DFT results

H₂O on the fluorinated α-Al₂O₃ (1-102) face with 8.2 on-top F and 8.2 bridging F per square nanometre (coverage 0.82 per nm², intact) was studied in r2SCAN+rVV10 (remark: the surface is metastable, as it has a lower form; a bond of the surface opens), where its total Bader charge summed over the adsorbate atoms, net of nuclear charge equals 0.02 e and its E_vac(after adsorption) − E_vac(before adsorption) equals -1.69 eV.
An O atom (bonded to 2 In and 2 Ga at 1.92 to 2.16 Å) in InGaZnO₄ in the amorphous state (defect-free, quenched sample 5) was studied in HSE06 on r2SCAN geometries (remark: such values missed their lab check; a learned potential made the glass), where its ¹⁷O quadrupole coupling constant (C_Q) equals 2.57 MHz.
Within r2SCAN, an isolated 0.5 nm thick (001) slab of orthorhombic titanium monosilicide in Pnma (8 atomic layers, both faces Si/Ti-terminated and cut 1.13 Å above the next Si/Ti layer) is found to have a density of states at the Fermi level of 0.658 states/(eV atom).
The band of the Si-O stretch of OH bonded to Si (mixed with the motion of the slab's own bonds; the higher in wavenumber of 2 such; one mode per cell) at the reacting site after the step O-SiH2I* + H2O → O-SiH2(OH)* + HI (earlier: SiH2I2 binds at O-H and loses I as HI) on α-cristobalite SiO2(101) with 4.9 single silanols per nm² (1.6 nm² cell) was studied in r2SCAN+rVV10 (remark: such values missed their lab check in r2SCAN+rVV10; the product may have lower forms), where its harmonic vibrational frequency equals 950 cm-1 and its ω_harm (D in place of H) equals 947 cm-1.
dissociative electron attachment to gas-phase HfHCl₂ yielding HfCl₂⁻ + H was studied in CCSD(T)//ωB97X-D3(BJ) (remark: not checked against measurements), where its reaction threshold energy from thermochemistry at 0 K equals 1.62 eV.
Within r2SCAN+rVV10, the etch step H2O2(g) → H2O (near the surface, with no covalent bond to it) + O (on a further Si and its neighbour Si), with the surface's Si-Si parted (the first reaction of H2O2 near the Si-Si dimer bond of (*Si)2(*SiH)SiH; biaxially strained by +2%) on Si(100)-(2×1):H with one H per dimer atom (1.23 nm² cell) (remark: its k-points omit Γ, so the gap may be too wide) is found to have an E_HOMO (slab, before reaction, vs. vacuum) of -5.44 eV and a pre-reaction lowest unoccupied energy level of the slab with respect to vacuum of -3.79 eV.
The reaction SiCl3* + H* → SiCl2* + HCl(g) (elimination from an adsorbed fragment; the group's Cl leaves with the other site's H, and its Si atom bonds to that site) at the two atoms of one dimer (Ge-SiCl3 and Ge-H) on H-terminated Si(001)-(2×1) except at the reaction site (2.36 nm² cell) was studied in transition-state theory on RPBE//r2SCAN+rVV10 (remark: not checked against measurements), where its log₁₀ of the first-order rate constant for barrier crossing at 400 °C, in s⁻¹ equals -3.4, its log₁₀ of the first-order rate constant for barrier crossing at 600 °C, in s⁻¹ equals 0.7, its log₁₀ of the first-order rate constant for barrier crossing at 800 °C, in s⁻¹ equals 3.2 and its log₁₀ of the first-order rate constant for barrier crossing at 1000 °C, in s⁻¹ equals 5.0.
Within LC-ωPBE-D3(BJ)/SMD//B3LYP-D4, H₃PO₄-promoted hydrolytic cleavage of the Si–O bond of Si(NHSiH₃)(OSiH₃)(OH)-OSiH₃ (a cluster representing silicon oxynitride) in water (3 further explicit waters, etchant at 1 mol/L, an alternative to the lowest path found, associative path) (remark: this method missed its lab check) is found to have an activation free energy at 25 °C (largest rise from the reactants or any earlier minimum) of 86.4 kJ mol⁻¹.
Within PBEsol ΔSCF on r2SCAN+rVV10 geometries, a Cl atom (in Cl2H2HfN; bonded to Hf; accepting an H bond from N; one of 2 alike) of the adsorbed product of the step N-HfCl3* + NH3 → N-HfCl2(NH2)* + HCl (earlier: HfCl4 binds at N-H and loses Cl as HCl) on β-Si₃N₄(0001) surface with 6.0 NH₂ and 6.0 NH groups per nm² (coverage 0.67 per nm²) (remark: not checked against measurements; the product may have lower forms) is found to have a ΔEB(Cl 2p3/2) relative to Hf-bonded Cl in HfCl₄ gas of -4.50 eV.
Within binary-encounter-Bethe (BEB) theory on Hartree-Fock orbitals with an ωB97M-V threshold, gaseous SiCl2(thf) (name: dichloro(tetrahydrofuran)silicon) (remark: not checked against measurements) is found to have a σ_ion (total, electron impact, 70 eV) of 20.3 Å², a σ_ion (total, electron impact, 100 eV) of 19.6 Å², a σ_ion (total, electron impact, 200 eV) of 15.5 Å², a σ_ion (total, electron impact, 500 eV) of 9.00 Å² and a σ_ion (total, electron impact, 1000 eV) of 5.44 Å².
CH₃CHCH₂(ads) → CH₃CCH₂(ads) + H(ads) on RhAl(110) with mixed Al/Rh termination was studied in optB88-vdW//rev-vdW-DF2 (remark: not checked against measurements), where its ΔE of reaction with adsorbates at infinite separation equals 0.51 eV.
Within r2SCAN, C replacing O in β-gallia (charge -2, on the O site with 4 Ga at 1.87 to 2.07 Å, atom: Ga with 1 C at 1.92 Å and 5 O at 1.97 to 2.32 Å, 1.9 Å from the defect) is found to have a ground-state Bader charge of Ga of 1.76 e and a change in Ga Bader charge relative to the perfect crystal of -0.24 e.
gaseous FeCl(CO)3 (name: tricarbonylchloroiron) was studied in ωB97M-V//ωB97X-D3(BJ) (remark: a ground state's spin is unsure), where its relative electronic energy of the quartet state (doublet = 0) equals -0.09 eV.
a Ga dangling bond (backed by three N) with added Cl near the interface of SiO2 on the polar faces of GaN (0.7 Å into the GaN from interface 1, the Ga face, (0001), of GaN against SiO2) was studied in r2SCAN (remark: one site in one model; shallow levels aren't counted; a lower structure may be missing; the passivant also bonds to other atoms), where its stable charge state q for EF anywhere in the GaN band gap equals 0.00 e.
C in fcc Cu (at the Σ3 (111)[1-10] coherent twin STGB) (interstitial, 6.02 solute atoms per nm²) was studied in r2SCAN + Landauer transport (remark: this method missed its lab check on pure metals' clean boundaries; the solute hardly binds there; the solute's site lies off the boundary plane), where its excess specific resistance relative to the clean boundary equals 0.49 fΩ m², its AR equals 0.517 fΩ m², its mean electron reflectivity equals 36.5 % and its Landauer–Büttiker conductance per unit area equals 0.7068 ×10¹⁵ S/m².
the reaction cyclo[CH2CH2CHCHCH]* → CpH* + H* on N-terminated ε-TaN(10-11) was studied in RPBE//rev-vdW-DF2 (remark: not checked against measurements), where its ΔE of reaction with adsorbates at infinite separation equals -0.58 eV.